DFT results

Task: estimate the r²SCAN result for double perovskite Ba2GdNbO6 (I4/m) (remark: the magnetic order is undecided).
Answer: magnetization M 0.70 μB per atom

Task: estimate the r2SCAN+rVV10 result for YO(OH) (Pnma).
Answer: STH binding energy 0.49 eV and separation between the STH level and the top of the valence band 1.92 eV